Calculated properties

[optB88-vdW//rev-vdW-DF2] CH₂CCHNH* → CH₂CCHN* + H* step on the (101) face of Al/Cu-terminated θ-CuAl₂ (remark: not checked against measurements; the surface itself rearranges): energy of reaction with all species adsorbed separately = 0.29 eV
[ωB97X-D3(BJ)] the gas-phase abstraction Cu(Me-amd) + CH3 → Cu(CH3NC(CH3)NCH2) + CH4, Me-amd: N,N'-dimethylacetamidinate: net atomic charge of Cu in the first product by Hirshfeld partitioning = 0.34 e, length of the newly formed C–H bond in the second product = 1.10 angstrom, C-H Mayer BO (bond formed, product 2) = 1.00, Hirshfeld atomic charge of C in the second reaction product = -0.17 e
[DFT (r2SCAN)] a-InGaZnO (In:Ga:Zn = 2:1:3), 15 O atoms (those within 4 Å of the defect) at an O vacancy holding one H (charge -1; as H on metal; the missing O was bonded to 2 In and 2 Zn; nearest metals Zn at 1.7 Å, In at 1.8 Å, Zn at 2.0 Å, In at 2.4 Å and In at 3.5 Å) (remark: not checked against measurements; a learned potential made the glass; it may ionize in a larger cell; metals trap two of the electrons, and in HSE06 such forms are almost never as stable as charge +1; without the cell's charged background, about 0.2 eV higher per unit of positive charge): average O 1s XPS binding-energy shift (initial-state approximation, referenced to the same atoms without the defect) = -0.10 eV
[HSE06 on r²SCAN geometries] a-InGaZnO (In:Ga:Zn = 1:2:1), O atom (of a hydroxyl; neighbours Ga at 1.89 Å (which has 4 O), Ga at 1.97 Å (5 O); H at 0.984 Å; 0.98 Å from the defect) at interstitial H (charge +1; as a hydroxyl; nearest metals Ga at 2.3 Å, Ga at 2.4 Å, In at 2.8 Å, Ga at 2.9 Å and In at 3.0 Å) (remark: such values missed their lab check; a learned potential made the glass; includes a lasting rearrangement of the glass): ¹⁷O NMR quadrupolar coupling parameter C_Q = 8.08 MHz, η (EFG) = 0.31
[optB88-vdW//rev-vdW-DF2] H scission from adsorbed tmeda to give CH₃N(CH₂)CH₂CH₂N(CH₃)CH₃* and H* on Co/Si-terminated CoSi₂(110), tmeda: tetramethylethylenediamine (remark: not checked against measurements): energy of reaction with all species adsorbed separately = 0.02 eV
[RPBE//r²SCAN+rVV10] zb-ZnS(110), bare, etch step CF3I(g) → CF3 (on 1 S) + I (on 1 Zn) (CF3I breaking its C-I bond), periodic surface cell, 1.22 nm² in area (remark: not checked against measurements): intrinsic barrier from the adsorbed state = 1.87 eV, E_TS − E_separated reactants = 1.98 eV, barrier height for the reverse reaction = 1.98 eV, largest cumulative energy rise between any state and a later one on the reaction pathway = 1.98 eV
[transition-state theory on ωB97M-V//r²SCAN+rVV10 with a CCSD(T) cluster correction] amorphous SiO2 with 4.1 OH per nm², etch step (*O)3Si(OH) + HF(g) + HF(g) → (*O)3SiF + HF(g) + H2O(g) (HF replacing OH, with a second HF as the proton's relay), at a site where one Si atom starts bonded to O at 1.59, O at 1.61, O at 1.64, O at 1.65 Å, 1.45 nm² cell (remark: r2SCAN+rVV10 missed its lab check on barriers; one patch of a glass that a learned potential made; one site of one small amorphous model; the surface is metastable, as it has a lower form): log10 of the rate coefficient in s⁻¹ for crossing the activation barrier from the adsorbed state, 25 °C = -11.2, log10 of the rate coefficient in s⁻¹ for crossing the activation barrier from the adsorbed state, 250 °C = -1.3, log10 of the rate coefficient in s⁻¹ for crossing the activation barrier from the adsorbed state, 600 °C = 4.0
[r²SCAN+rVV10] isolated slab with 6 metal-atom layers built from bulk P21/c ZrO₂ in the (111) orientation, unpassivated slab, 1 Si in place of Zr per 49 Å² in-plane cell, dopants in the second cation plane from the surface (remark: not checked against measurements): silicon doping energy ΔE for film + SiO2 (α-cristobalite) → doped film + ZrO₂ (monoclinic) = 1.501 eV per Si, change in the vacuum level difference across the slab relative to the undoped slab (surface closer to the dopants minus surface farther away) = -0.02 eV
[r²SCAN on r²SCAN+rVV10 geometries] hydroxylated α-Al2O3(0001), with 15.3 bridging OH per nm², C atom (in a molecule with no bond to the surface; bonded to 3 H and N; one of 4 alike) of intact adsorbed SiMe2(NMe2)2, coverage 0.73 per nm²: Bader effective charge of carbon in the ground state = 0.32 e, C Bader charge (core-hole state, incl. hole charge) = -0.77 e, change in adsorbate Bader electron population from the ground state to the core-hole state (overestimates electron transfer) = 0.07, initial-state ΔBE(C 1s) range across like atoms (max − min) = 0.25 eV
[DFT (r2SCAN)] bixbyite indium oxide, silicon substitutional on indium paired with the oxygen self-interstitial, defect charge -1, C1 point symmetry (remark: further local modes may be missing): mean Si–O distance (defect Si to 4 O neighbours) = 1.643 angstrom, total spin magnetic moment = 0 Bohr magnetons
[DFT (PBEsol)] polar orthorhombic (Pca21) Hf₀.₅Zr₀.₅O₂, biaxially strained (+3%) (011) film, single Hf₁₆Zr₁₆O₆₄ SQS, coherent polarization reversal through the tetragonal structure (remark: not checked against measurements; the tetragonal structure is distorted): ferroelectric switching barrier = 51.7 meV per formula unit, spontaneous polarization P_s (half the switched charge along c) = 44.8 μC/cm²
[optB88-vdW//rev-vdW-DF2] splitting of Al(CH₃)Cl* into AlCl* + CH₃* on the mixed aluminum/ruthenium-terminated RuAl(110) surface (remark: this method puts whole depositions too far uphill): energy of reaction with all species adsorbed separately = 0.00 eV
[HSE06 on r²SCAN geometries] Ga-Zn-O in the amorphous phase (Ga:Zn at. ratio 5:1), O atom (bonded to 3 Ga; 3.12 Å from the defect) at interstitial H (charge +1; as a hydroxyl; nearest metals Ga at 2.3 Å, Ga at 2.4 Å, Ga at 2.7 Å, Ga at 2.9 Å and Ga at 3.0 Å) (remark: such values missed their lab check; a learned potential made the glass): ¹⁷O NMR quadrupolar coupling parameter C_Q = 4.90 MHz
[TASK] interstitially incorporated C close to where the Al₂O₃ film meets the 4H-SiC(0001) substrate, Al₂O₃/4H-SiC interface 2 (C face, (0001̄)), 5.4 Å into the 4H-SiC, bonded to 1 C and 2 Si for q = +2, to 4 Si for q = -2 (remark: one site in one model; the same calculation in HSE06 missed its lab check): (+1/0) charge transition level above the VBM of 4H-SiC = 1.35 eV
[hybrid DFT (HSE06)] monoclinic HfO2 (P21/c), Al on Hf's site next to Nb on Hf's site, charge +1, spin 1/2, about C1 symmetry, nucleus: O with 1 Al at 2.07 Å and 2 Hf at 2.28 to 2.32 Å, with the most spin (remark: a lower, rearranged state exists): atomic p spin population ρ_p (PAW sphere) = 0.692 electrons
[PBEsol on HSE06 geometries] rutile titanium dioxide, fluorine substitutional on oxygen paired with a fluorine substitutional on oxygen, charge 0, spin 1, about C2 symmetry, nucleus: O with 3 Ti at 1.86 to 2.03 Å, 2.03 Å from the atom with the most spin, mean of 2 alike (remark: the sign means little, as η is near 1): oxygen-17 quadrupole coupling constant (QCC) = -1.16 MHz
[optB88-vdW on rev-vdW-DF2 geometries] pristine MgO(100), ordered monolayer of the alcohol C8H18O (R-OH → RO* + H*, R = octyl, H* on a surface anion), packing density 3.25 molecules/nm², 2 per supercell (remark: not checked against measurements; protons moved, so the layer isn't quite the equation's product): ΔE_rxn per molecule (vs uncoated surface + gas, negative if favourable) = -1.61 eV
[r²SCAN+rVV10] Si(100)(2×1)-H, one H atop each dimer atom, etch step I(g) → I (on its neighbour Si), with the surface's Si-Si (the named bond) parted, and Si-H formed (the first reaction of I• near the Si-Si dimer bond of (*Si)2(*SiH)SiI), periodic surface cell, 1.18 nm² in area (remark: this method missed its lab check on barriers; a barrierless path may exist; another bond may react more easily; semilocal DFT tends to lower or remove radicals' barriers; the etchant has already bound at the start; the saddle covers only part of the step; the saddle may be that of another motion): barrier height for the reverse reaction = 0.36 eV
[a mean-field microkinetic model on r²SCAN+rVV10//rev-vdW-DF2 (worse than guessing on published processes)] two-step thermal ALD of Rh on Rh(111), with a (cyclopentadienyl)dicarbonylrhodium dose followed by a N₂H₄ dose, doses: 10 Pa for 2 s then 100 Pa for 10 s, with 5 s purges (remark: this model missed its lab check; the model has no sink for the precursor's carbon, so any that stays limits growth; the slab's lower magnetic state isn't used; no growth of Rh, with solid C favoured; that may be false, as this functional puts deposition too far uphill): net Rh atom uptake per ALD cycle at 200 °C = 0.00 atoms/nm²
[r²SCAN-D4/SMD//B3LYP-D4] reaction of aqueous HF with Si(SiH₃)₃-H (a cluster model of silicon) that breaks the Si-H bond, microsolvated by 2 extra waters, 1 mol/L etchant, direct reaction without forming an adduct, not the most favorable path found (remark: this method missed its lab check): activation free energy at 25 °C (largest rise from the reactants or any earlier minimum) = 136.9 kJ/mol
[RPBE//rev-vdW-DF2] NO adsorbed on Hf/N-terminated HfN(100) (remark: the same calculation in rev-vdW-DF2 missed its lab check): adsorption energy ΔE_ads (exothermic negative) = -2.39 eV, formation energy referenced to gas-phase NH₃, H₂O and H₂ = 1.70 eV
[r²SCAN-D4//ωB97X-D3(BJ)] gas-phase ligand-exchange reaction B(CH₂CH₃)₂(CH₃) + Zn(C₂H₅)₂ → B(CH₂CH₃)₃ + Zn(C₂H₅)(CH₃) (remark: not checked against measurements): TS enthalpy at 298 K relative to separated reactants (singlet pathway, step 1 of 2) = 8.7 kJ/mol
[DD-PBE0 on HSE06 geometries] zinc blende gallium phosphide, cadmium substitutional on gallium paired with a phosphorus-site vacancy, charge +1, spin 1/2, about Cs symmetry, nucleus: Ga with 4 P at 2.36 to 2.39 Å, 3.68 Å from the atom with the most spin, mean of 2 alike, the higher in isotropic coupling's size of 2 such (remark: this charge is never the stable one): spin density integrated over the atom's Voronoi cell = 0.007 electrons
[PBEsol on r²SCAN geometries] bare W(100) slab, one impact of a neutral 25 eV He atom, normal incidence, impact line 1.63 Å from a top W atom and 1.06 Å from another W atom 1.5 Å below the top, slab at 0 K (remark: not checked against measurements; a longer run might end differently; the slab is thin for this impact; one trajectory, not a mean): irreversible energy change: relaxed slab with the He and all ejecta at rest, over the untouched slab and the free projectile = 5.64 eV
[DFT (PBEsol)] (0001) surface of β-Si₃N₄ bearing 6.0 NH₂ and 6.0 NH per square nanometer, band of the bend of NH bonded to two Si (mixed with the wag of NH2 bonded to Si; the lower in wavenumber of 2 such; one mode per cell) at the reacting site after the step N-H* + MoCl5 → N-MoCl4* + HCl, computational cell 1.5 nm² in area (remark: not checked against measurements; other bonds also changed, which the equation doesn't show; the product may have lower forms; less sure, as it couples to atoms that were held): per-cell infrared absorption intensity for light polarized normal to the surface = 2.6 km/mol
[r²SCAN on HSE06 geometries] hexagonal lanthanum oxide (P3̄m1, No. 164), nitrogen substitutional on oxygen paired with a silicon substitutional on lanthanum, charge -1, spin 1/2, on the O site with 4 La at a mean 2.39 Å, about C1 symmetry, nucleus: La with 7 O at 2.33 to 2.85 Å, 3.76 Å from the atom with the most spin (remark: this charge is never the stable one; the cell is far too small for this state; the isotropic part lacks core polarization): isotropic part of the ¹³⁹La hyperfine tensor = 56.8 MHz, anisotropic ¹³⁹La hyperfine coupling constant b (A∥ = a + 2b) = 5.23 MHz
[r²SCAN on r²SCAN+rVV10 geometries] La₂Hf₂O₇ glass, reaction La-O + NH3 → La-NH2 + H-O of one molecule with one La-O bond, at a representative 2.55 Å La–O bond, with the attacked La coordinated by 8 O, and the leaving O by 1 Hf and 3 La at 101°, 111° and 115° to that bond (remark: not checked against measurements; a learned potential made the glass; other bonds change too; the search is unsure in glasses with a metal; includes a lasting rearrangement of the glass): encounter complex energy relative to the infinitely separated molecule and glass = 1.85 eV
[PBE0-D3(BJ) on r²SCAN+rVV10 geometries] Hf₂Si₂O₅N₂ glass, reaction Hf-N + H2 → Hf-H + H-N of one molecule with one Hf-N bond, at one Hf–N bond (2.05 Å) chosen for its low-lying transition state, where the attacked Hf has 4 O and 1 N neighbors and the leaving N has 1 Si and 2 Hf, at 99° and 122° to the bond (remark: a learned potential made the glass): theoretical E_g (Γ point, unreacted cell without the molecule) = 5.32 eV, theoretical Γ–Γ gap of the periodic cell at the reactant-complex geometry = 5.26 eV
[r²SCAN+rVV10//rev-vdW-DF2] BH₃ adsorbed on the Ru(0001) surface precovered with 23.6 × 10^14 B atoms/cm², slab area 1.02 × 10⁻¹⁴ cm² per cell (remark: the same calculation in rev-vdW-DF2 missed its lab check on clean surfaces; the surface itself rearranges; the layer rearranges into a lower form than its reference; the search may have missed a lower arrangement of the layer): adsorption energy ΔE_ads (exothermic negative) = -2.05 eV, adsorption energy relative to that on the clean surface (positive = destabilized) = 1.29 eV
[hybrid DFT (HSE06)] hexagonal gallium nitride, zinc substitutional on gallium paired with a nitrogen-site vacancy, charge +1, spin 1/2, about Cs symmetry, nucleus: Ga with 4 N at 1.93 to 2.00 Å, 5.28 Å from the atom with the most spin, mean of 2 alike (remark: this charge is never the stable one): nuclear quadrupole coupling constant (NQCC) of gallium-69 = 15.9 MHz, quadrupole asymmetry parameter = 0.35, spin density integrated over the atom's Voronoi cell = 0.004 electrons, s-projected spin magnetization within the atom's PAW sphere = 0.001 electrons, atomic p spin population ρ_p (PAW sphere) = 0.002 electrons, N_d↑ − N_d↓ in the atom's PAW sphere = 0.001 electrons
[TASK on r²SCAN geometries] heavily doped ZnSe (F-43m) with 1.56% substitution of Se by P ([P] = 3.4×10²⁰ cm⁻³), neutral dopants in a periodic supercell, undoped r2SCAN lattice parameters, without SOC (remark: not checked against measurements): valence band edge shift due to doping (lowest split component) = -0.240 eV, spectral weight (SW) of the lowest of the levels split from the top of the valence band = 18 %, change in energy with doping of the next-to-lowest level arising from valence band edge splitting = 0.101 eV, spectral weight of the second-lowest VBM-derived level = 81 %
[r²SCAN on PBEsol geometries] amorphous phase of Ru₃₆W₅₄C₁₀, melt-and-quench method (remark: a learned potential made the glass): electronic density of states at the Fermi energy = 0.66 states/(eV atom)